Computed values

| compound | case | theory | remark | quadrupole coupling eQVzz/h of ²⁷Al [MHz] | net spin on the atom (in its Voronoi cell) [electrons] |
|---|---|---|---|---|---|
| 2H-aluminum nitride | defect pair of germanium at the aluminum position and calcium at the aluminum position (GeAl–CaAl), charge -1, spin 1/2, about C1 symmetry, nucleus: Al with 4 N at 1.88 to 1.90 Å, 5.15 Å from the atom with the most spin | PBEsol on HSE06 geometries | this charge is never the stable one | 1.76 | 0.004 |